Computed values

1. α-Al₂O₃, complex of substitutional C on the O site and substitutional N on the O site (CO–NO), charge +1, spin 1, about C1 symmetry, nucleus: Al with 5 O at 1.86 to 1.98 Å and 1 N at 1.96 Å, 2.76 Å from the atom with the most spin: r²SCAN on HSE06 geometries (remark: the ground state is unsure; the isotropic part lacks core polarization) isotropic ²⁷Al hyperfine coupling a 38.2 MHz, axial ²⁷Al hyperfine coupling b (A∥ = a + 2b) 2.88 MHz